Simulation summary

| compound | symmetry | case | functional | result |
|---|---|---|---|---|
| TiNiIr2 | P4/mmm | neutral Ni monovacancy (V_Ni), nickel-rich environment | r2SCAN | formation energy 2.8 eV |
| (0001)-oriented Rh10GeAs4 surface | R-3m | - | r2SCAN | specific surface energy 1.6 J/m^2 |